AlCNb (P4/nmm) was studied in DFT (PBEsol), where its computed band gap equals 0.00 eV.

LiAlTe2 (I-42d) was studied in GLLB-SC, where its computed band gap equals 3.95 eV.

zinc-blende InP (-1% equibiaxial strain in (110)) was studied in PBE0@PBE, where its computed band gap equals 2.01 eV. In the lab, unstrained InP (F-43m) shows a band gap of 1.34 eV (298 K).

CNb (Fm-3m) (at the lattice parameters of VC) was studied in PBEsol+SOC, where its computed band gap equals 0.00 eV. When unstrained CNb (phase not stated) is measured, the band gap is 0 eV (a metal, no gap).

α-CW (under 7.5 GPa pressure) was studied in DFT (r2SCAN), where its computed band gap equals 0.00 eV. In experiments on CW (P-6m2) at ambient pressure, the band gap is 0 eV (a metal, no gap).

Within B3LYP, α-GeTe (R3m) (-1% biaxial strain in the (0001) plane) is found to have a computed band gap of 1.24 eV. When unstrained GeTe (R3m) is measured, the optical gap is 0.8 eV (crystalline, approximate absorption edge, probably Burstein-shifted above the true gap).

Within PBE0@PBE, Al<sub>2</sub>As<sub>2</sub>BSb (I-4m2) is found to have a computed band gap of 1.61 eV.

Within GW (G₀W₀@PBE), MgO<sub>2</sub>Zn (P4/mmm) (-1.2% equibiaxial strain in (001)) is found to have a computed band gap of 3.54 eV. As measured, Mg0.5Zn0.5O (alloy) has a band gap of 4.5 eV (film, metastable solid solution).